| Crystal | Space group | System | Method | Remark | Result |
|---|---|---|---|---|---|
| SrY$_{2}$SnTe$_{2}$ | P-3m1 | - | r2SCAN | - | net moment 0.0 μB/atom |
| 3R-CuScO$_{2}$ | - | - | r²SCANh | - | net moment 0.0 μB/atom |
| Ca$_{2}$GaSnN$_{3}$ | Cmc2$_{1}$ | - | r2SCAN | - | energy of formation -0.7 eV/atom |
| KTlBr$_{4}$ | Pnma | - | r²SCAN+rVV10 | - | computed band gap 2.1 eV |
| Cu$_{3}$GeSi$_{2}$O$_{9}$ | Pmma | - | r²SCAN+U | - | net moment 0.0 μB/atom |
| CuIrO$_{2}$ | Cm | - | r2SCAN | - | volume 11 Å³/atom |
| IrMoO$_{6}$ | P2$_{1}$/c | (011)-oriented surface | r2SCAN | - | surface energy 0.6 J/m2 |
| MnFeF$_{5}$ | Pnma | - | r²SCAN+U | - | density 3.69 g/cm³; energy above competing phases 17 meV/atom |
| ZrVZn | Pmma | - | r2SCAN | - | energy of formation -0.2 eV/atom |
| YMgAuO$_{3}$ | C2/m | - | r2SCAN | - | net moment 0.0 μB/atom |
| NiFeNbO4F2 | Pm | - | r²SCAN+U | - | net moment 0.0 μB/atom |
| KCuTe$_{3}$ | P2$_{1}$/m | - | HSE06 | - | computed band gap 0.0 eV |
| SrYO$_{2}$ | P2/m | - | r2SCAN | - | density 4.71 g/cm³; energy above competing phases 156 meV/atom; cohesive energy 5.92 eV/atom; states at Fermi level 0.07 per eV per atom |
| Ba$_{2}$HfReN$_{5}$ | Cmcm | - | r2SCAN | - | computed band gap 1.5 eV |
| Co3Ag3Sb4 | Pm | - | r²SCAN+rVV10 | the magnetic order is undecided | net moment 0.0 μB/atom |
| Cs$_{2}$MgGe$_{4}$ | Pccn | - | r2SCAN | - | energy of formation -0.2 eV/atom |